crystal; space group; system; theory; remark; result
surface reaction CH₂C(CH)CH(a) → CHC(CH)CH(a) + H(a) on the Si termination of hexagonal MoSi₂(101̄1); -; -; optB88-vdW//rev-vdW-DF2; not checked against measurements; reaction energy at infinite separation of the adsorbed species 0.16 eV
amorphous phase of In-Ga-Zn-O with 1:1:2 cation stoichiometry; -; "Zn atom (with a share of the trapped electrons; neighbours O at 1.94 and 2.01 Å; nearest metal Zn at 2.50 Å; 3.21 Å from the defect) at an O vacancy holding one H (charge -1; as H on metal; the missing O was bonded to 1 Ga and 2 Zn; nearest metals Ga at 1.8 Å, Zn at 2.0 Å, Zn at 2.6 Å, Zn at 3.2 Å and Zn at 3.7 Å)"; r2SCAN meta-GGA; "a learned potential made the glass; it may ionize in a larger cell; metals trap two of the electrons, and in HSE06 such forms are almost never as stable as charge +1; includes a lasting rearrangement of the glass"; change in atomic-sphere s occupancy Δns (same atom, with the defect minus without) 0.14
electron-attachment-induced cleavage of vapor-phase SiF₃Br into neutral SiF₃ and the atomic bromine anion; -; -; CCSD(T)//ωB97X-D3(BJ); not checked against measurements; thermochemical threshold Eth(0 K) 0.99 eV
Al(C2H5)2(EtCp) adsorbed on Al/Co-terminated CoAl(110); -; -; r2SCAN+rVV10//rev-vdW-DF2; "the same calculation in rev-vdW-DF2 missed its lab check; the slab's lower magnetic state isn't used"; "ΔE_ads (negative for stable adsorption) -3.61 eV; formation energy relative to Al(s), CH₄(g) and H₂(g) 7.33 eV"
4H-SiC; P63mc; B on C's site next to B on C's site, in its lowest form at each charge; r2SCAN meta-GGA; not checked against measurements; "ε(0/1-) − Ev 0.79 eV; dε(0/-1)/dP, referenced to the VBM 5 meV/GPa; linear pressure coefficient of E_CBM − ε(0/-1) -3 meV/GPa"
dissociative electron attachment to gas-phase InCl₂(PH₃) yielding InCl(PH₃)⁻ + Cl; -; -; B2GP-PLYP-D3(BJ)//ωB97X-D3(BJ); not checked against measurements; thermochemical threshold Eth(0 K) 1.69 eV
tetragonal (P42/nmc) HfO2 with Sr on 6.25% of the cation sites and compensating vacancies on 3.12% of the O sites, with the dopants filling adjacent cation planes in turn, normal to the polar phase's c axis; -; stress-free, Hf30Sr2O62 cell; r2SCAN+rVV10; the tetragonal cell is distorted, and is tetragonal only on average; "Q_Bader(Sr), mean 1.61 e; Q_Bader(Hf), mean 2.73 e; Q_Bader(O), mean -1.37 e"
two-atom system of uncharged Y and Pd in free space; -; lowest electronic state identified; scalar-relativistic r2SCAN; -; "ΔE from the lowest to the next-lowest electronic configuration found at R = 0.3 Å 0.89 eV; ΔE from the lowest to the next-lowest electronic configuration found at R = 0.35 Å 0.06 eV; ΔE from the lowest to the next-lowest electronic configuration found at R = 0.4 Å 0.33 eV; ΔE from the lowest to the next-lowest electronic configuration found at R = 0.45 Å 0.06 eV; ΔE from the lowest to the next-lowest electronic configuration found at R = 0.5 Å 0.07 eV; ΔE from the lowest to the next-lowest electronic configuration found at R = 0.6 Å 0.61 eV"
amorphous phase of In-Ga-Zn-O with 4:2:3 cation stoichiometry; -; "In atom (neighbours O at 2.08, 2.12, 2.12, 2.18 and 2.22 Å; nearest metal In at 3.21 Å; 4.5 Å from the defect) at an O vacancy (charge +1; the missing O was bonded to 3 In; nearest metals In at 2.1 Å, In at 2.1 Å, In at 2.5 Å, Zn at 2.9 Å and In at 3.3 Å)"; HSE06 on r2SCAN geometries; "not checked against measurements; a learned potential made the glass; it may ionize in a larger cell; this method's Ga and In couplings were 30 to 70% too small in two measured radicals; the isotropic part lacks core polarization; this form is never the stable one in HSE06"; "isotropic hyperfine interaction with the indium-115 nucleus 193 MHz; principal hyperfine parameter Aii of ¹¹⁵In (smallest in magnitude) 192 MHz; middle eigenvalue of the In-115 hyperfine matrix (ordered by magnitude) 192 MHz; principal value of A(¹¹⁵In) with the largest magnitude 196 MHz"
decomposition of adsorbed cyclic CH(SiH₂)CHCHCHCH to adsorbed cyclopentadienyl and adsorbed SiH₂ on the silicon-terminated (011) surface of IrSi (axes ordered b < a < c); -; -; rev-vdW-DF2; not checked against measurements; reaction energy at infinite separation of the adsorbed species 0.32 eV
hydrolytic Sn–N bond scission by H2O in aqueous solution (oxidised tin nitride surface modelled as a Sn(OH)₃-NHSn(OH)₃ cluster); -; microsolvated by 3 additional waters, hydrolysis in pure water; ωB97M-V/C-PCM//B3LYP-D4; "this method missed its lab check; the metal has fewer neighbors than in many solids, so may react far more easily than its film; the metal may hold too few waters; ωB97M-V's barriers on metals are below measured ones; forms with a further bridge, which can be much lower, were left out"; "effective activation Gibbs energy at 25 °C (maximum rise above the lowest preceding minimum, reactants included) 52.6 kJ/mol; log10(k_Eyring/s⁻¹) per bond at 25 °C in pure water 3.6"
fluorinated m-HfO₂(1̄11) (18.3 F/nm²) with adsorbed TaF₅; -; non-dissociative adsorption, θ = 0.76 nm⁻²; rev-vdW-DF2//r2SCAN+rVV10; "not checked against measurements; counts from the monomer, though the vapour can be largely dimers; the surface is metastable, as it has a lower form; a bond of the surface opens"; binding energy to the surface (negative if bound) -0.99 eV
the gas-phase dissociative electron attachment e⁻ + GaBr3(C2H4) → GaBr2(C2H4)⁻ (as loosely held pieces) + Br; -; -; PBE0-D3(BJ)//ωB97X-D3(BJ); not checked against measurements; thermochemical threshold Eth(0 K) 0.70 eV
w-AlN; -; oxygen interstitial, charge q = 0, n_def = 1×10²⁰ cm⁻³; HSE06 (partly with r2SCAN force constants) + T-matrix and Boltzmann transport; the same calculation in r2SCAN missed its lab check; "in-plane (⊥ c) lattice thermal conductivity at 300 K 195 W/m-K; lattice contribution to the thermal conductivity in the c direction at 300 K 175 W/m-K"
Si; Fd3̄m; periodically ordered alloy containing 1 As_Si per 32 Si lattice sites, neutral Si₃₁As supercell, space group I4̄3m, uniaxial tension along [111], all other stress components relaxed; r2SCAN meta-GGA; run without spin, though a magnetic state lies lower at the highest stress; "lateral strain in the [11̄0] direction at 15% elongation -1.7 %; lateral strain in the [11̄0] direction at 17.5% elongation -1.8 %; lateral strain in the [11̄0] direction at 18.2% elongation -1.8 %; lateral strain in the [11̄0] direction at 18.8% elongation -1.8 %; lateral strain in the [11̄0] direction at 19.4% elongation -1.8 %; lateral strain in the [11̄0] direction at 20% elongation -1.8 %"
amorphous In-Ga-Zn oxide (In:Ga:Zn = 1:4:1); -; Zn atom (bonded to 5 O at 1.99 to 2.17 Å), defect-free, quenched sample 1; LAK on r2SCAN geometries; "such values missed their lab check; a learned potential made the glass"; ⁶⁷Zn C_Q 9.1 MHz
OH on Se's site in free-standing monolayer 1T-ZrSe2; -; -; rev-vdW-DF2; "depends on the cell's size; one charge is never the lowest in HSE06 (negative U); such values missed their lab check"; "ε(0/1-) − Ev 0.40 eV; Ec − ε(0/1-) 0.05 eV; vacuum-referenced (0/-1) charge transition level -5.36 eV"
cuprite (Cu₂O); -; chromium interstitial; r2SCAN meta-GGA; "a lower state may be missing; the guest may have taken a host atom's site"; "number of unpaired electrons (q = +2) 4; number of unpaired electrons (q = +1) 5; Cr site-projected magnetic moment inside the PAW augmentation sphere, defect charge +2 3.30 μ_B; Cr site-projected magnetic moment inside the PAW augmentation sphere, defect charge +1 3.35 μ_B"
decomposition of chemisorbed or physisorbed CH₃NC to surface-bound CH₂NC and H on Co/Si-terminated CoSi(100); -; -; r2SCAN+rVV10//rev-vdW-DF2; "not checked against measurements; the slab's lower magnetic state isn't used"; reaction energy at infinite separation of the adsorbed species 0.55 eV
H_i in a-InGaZnO₄ (quench rate 3 K/ps); -; -; r2SCAN meta-GGA; "a learned potential made the glass; the activation energy is too high, to judge by measurements"; sample-to-sample standard deviation of the long-range migration barrier out of the deepest site, charge state +1 0.15 eV
dissociative electron attachment to gas-phase AsHI yielding AsI⁻ + H; -; -; B2GP-PLYP-D3(BJ)//ωB97X-D3(BJ); not checked against measurements; thermochemical threshold Eth(0 K) 1.22 eV
CO-covered Mo(111); -; slab area 1.2 × 10⁻¹⁴ cm² per cell; rev-vdW-DF2; -; E_ads per adsorbate at 14.1 nm⁻² (average, negative = bound) -1.55 eV
reaction Ni(EtCp)* → Ni* + (EtCp)* on Ni/Si-terminated NiSi(111); -; -; optB88-vdW//rev-vdW-DF2; this method puts whole depositions too far uphill; reaction energy at infinite separation of the adsorbed species -0.25 eV
single Cu adatom on one pseudomorphic layer of W grown on Ru(0001); -; -; transition-state theory on r2SCAN+rVV10; "not checked against measurements; the added element's arrangement is assumed"; site-to-site jump frequency per path along the easiest direction at 25 °C 6.1e+10 s⁻¹
SiGe (space group F-43m) doped with N to 1.5×10²¹ cm⁻³ (6.25% substitution of Si); -; ordered alloy host at its undoped r2SCAN lattice constants, with a periodic neutral impurity array; r2SCAN meta-GGA; not checked against measurements; "mean linear strain ε_lin if the fixed-cell constraint were released -0.935 %; solute lattice expansion coefficient (linear strain per solute number density) -6.39 Å3; calculated strain-only band gap change ΔEg on doping -0.043 eV"
perovskite SrTiO₃ with 3 Sr replaced by Ca in a supercell of 8 formula units; -; single SQS, zero stress, space group Pm, pseudocubic axes a ≤ b ≤ c; DFT (PBEsol); "not checked against measurements; the perovskite cell's tilts and polarity may come from its cation order; omits the quantum motion that keeps real SrTiO3 non-polar; includes local shifts around the defects"; "mean polar off-centring of titanium along the a axis 0.000 angstrom; average polar shift of Ti in the b direction 0.049 angstrom; mean Ti polar displacement along the c axis 0.086 angstrom"
IrF₆* + B* → IrF₅* + BF* on Ir(111); -; -; RPBE//rev-vdW-DF2; this method puts whole depositions too far uphill; reaction energy at infinite separation of the adsorbed species -2.54 eV
reaction in water with reactants H₃PO₄ and Ti(OH)₃(OTiF₃) and products TiF₃(OP(O)(OH)₂) and Ti(OH)₄; -; purely implicit solvation in pure water, undissociated molecules at 1 M; LC-ωPBE-D3(BJ)/SMD//B3LYP-D4; checked against only a few measurements; ΔG at 25 °C 23.7 kJ/mol
RuTi; Pm3̄m; aluminum diffusion via vacancies, occupying the Ti lattice site, associated with a missing Ti atom; optB86b-vdW on r2SCAN geometries; "the same calculation in r2SCAN missed its lab check; an upper bound"; activation energy of diffusion at a fixed vacancy concentration 2.83 eV
amorphous Si₃N₄ with 4.3×10¹⁴ cm⁻² NH₂ and 4.3×10¹⁴ cm⁻² NH; -; "reaction Mo(CO)6 → Mo(CO)5* + CO at a full inhibitor layer of methanesulfonic acid (bound by MeSO3H + NH2* → CH3SO3* + NH3; 3.4 per nm²), less one molecule per cell,, 1.16 nm² of surface per supercell"; HSE06-D3(BJ)//r2SCAN+rVV10; "not checked against measurements; its edge-sharing tetrahedra may be unusually reactive; one patch of a glass that a learned potential made; the slab has a lower form"; "apparent activation energy relative to the separated reactants 0.78 eV; activation barrier from the adsorbed state 1.56 eV; TS energy on the inhibited surface relative to that on the uninhibited surface, each at its best site 0.29 eV; energy change of reaction from isolated reactants to adsorbed products 0.24 eV; ΔE_rxn (separated reactants → separated products) 0.39 eV"
amorphous In-Zn oxide (In:Zn = 1:3); -; "Zn atom (neighbours O at 1.94, 1.96 and 1.97 Å; H at 1.74 Å; nearest metal Zn at 3.03 Å; 1.74 Å from the defect) at an O vacancy holding one H (charge +1; as H on metal; the missing O was bonded to 1 In and 3 Zn; nearest metals Zn at 1.9 Å, In at 2.1 Å, Zn at 2.3 Å, Zn at 2.8 Å and Zn at 3.2 Å)"; HSE06 ΔSCF on r2SCAN geometries; "not checked against measurements; a learned potential made the glass; without the cell's charged background, about 0.2 eV higher per unit of positive charge"; core-electron binding energy shift ΔCEBE of Zn 2p from the Zn mean in the defect-free film 0.49 eV
an O vacancy in amorphous In2O3; -; Fermi level at the conduction band minimum, against ½O2; r2SCAN meta-GGA; "a learned potential made the glass; not checked against measurements"; sample-to-sample standard deviation of the sum of the lowest formation energy and the long-range migration barrier, charge state +2 0.24 eV